Calculated properties

Q: What does MACE-MPA-0 (machine-learned potential) give for CuHf4P (P4/mcc)?
A: The E_f is -0.5 eV/atom.

Task: estimate the PBEsol+D3(BJ) result for Cd3Zn3Te4Se2 (Cm) (remark: doubtful: it includes the strain energy of another functional's geometry).
Answer: E_f -0.3 eV/atom

Task: estimate the TM result for MoNbS2Se2 (Cm) (remark: doubtful: it includes the strain energy of another functional's geometry).
Answer: E_f -0.9 eV/atom

Task: estimate the vdW-DF2 result for Mo2AsS2 (P21/m) (remark: doubtful: it includes the strain energy of another functional's geometry).
Answer: E_f -0.5 eV/atom

Q: What does DFT (r2SCAN) give for TiSi2O6 (Cc) (remark: doubtful: it includes the strain energy of another functional's geometry)?
A: The E_f is -3.1 eV/atom.

Task: estimate the MACE-MPA-0 (machine-learned potential) result for Ga4Al4Ti4Cd3Li (Fmm2).
Answer: E_f -0.2 eV/atom

Task: estimate the SevenNet-0 (machine-learned potential) result for Cd3MgSeTe3 (P3m1).
Answer: E_f -0.6 eV/atom

Task: estimate the DFT-PBEsol result for MgCd3Zn2Te5S (Cm).
Answer: E_f -0.5 eV/atom

Task: estimate the DFT (LDA) result for Sn8AuCu (C222) (remark: doubtful: it includes the strain energy of another functional's geometry).
Answer: E_f 0.0 eV/atom

Task: estimate the PET-OMat-S (machine-learned potential) result for Rh5Co7 (P3m1).
Answer: E_f 0.0 eV/atom

Task: estimate the DFT-PBEsol result for BaCaPb (P4/nmm).
Answer: E_f -0.6 eV/atom

Q: What does vdW-DF-C09 give for Ca6TiO8 (Fm-3m) (remark: doubtful: it includes the strain energy of another functional's geometry)?
A: The E_f is -3.5 eV/atom.